Compound, Space group, Theory, Result, experimental value
Rb2MnCl4, I4/mmm, r²SCAN+rVV10, ρ_calc 3.06 g cm⁻³; energy relative to the most stable decomposition products -3 meV per atom; cohesive energy Ec 3.56 eV atom⁻¹, "density 2.96 g/cm³ (K2NiF4 type, pycnometry)"
MgVP2O7, "C2, #5", r²SCAN+U, formation enthalpy -2.66 eV atom⁻¹, -
LiBC4N4, "P-43m, #215", DFT-PBE, ρ_calc 1.19 g cm⁻³; energy relative to the most stable decomposition products 407 meV per atom; cohesive energy Ec 6.06 eV atom⁻¹, "density 1.228 g/cm³ (cubic, calculated from X-ray cell)"
K2PtI6, "Fm-3m, #225", r²SCAN+rVV10, net magnetization 0.00 μB/atom, -